Computed values

r2SCAN+rVV10 run on cubic Si4CS6 (110) surface (F-43m) finished: surface energy = 0.6 J/m²
DFT (r2SCAN) run on cubic Sr8O7 (210) surface (Fm-3m) finished: surface energy = 0.8 J/m²
DFT (r2SCAN) run on BaIrGa4 (Pmma), (001) surface finished: surface energy = 0.7 J/m²
r2SCAN+rVV10 run on tetragonal NaCu2SbS4 (213) surface (I-4) (remark: may be polar) finished: surface energy = 0.5 J/m²
DFT (r2SCAN) run on La6Cu5Sb8 (I-4), (110) surface finished: surface energy = 0.9 J/m²
r2SCAN+rVV10 run on cubic CaGeO3 perovskite (Pm-3m), (210) surface finished: surface energy = 1.7 J/m²
DFT (r2SCAN) run on BaIrO3 (C2/c), (021) surface finished: surface energy = 0.9 J/m²
DFT (r2SCAN) run on cubic MgHfPtZn (110) surface (F-43m) finished: surface energy = 1.4 J/m²
r2SCAN+rVV10 run on cubic RbWO3 (210) surface (Pm-3m) finished: surface energy = 1.3 J/m²
DFT (r2SCAN) run on Y7Rh2Te2 (Imm2), (010) surface finished: surface energy = 0.9 J/m²
DFT (r2SCAN) run on triclinic YSc22MoSe24S24 (010) surface (P1) finished: surface energy = 0.3 J/m²
DFT (r2SCAN) run on orthorhombic Li3Ti3Nb5Co8Si8 (100) surface (Amm2), without spin polarization finished: surface energy = 2.5 J/m²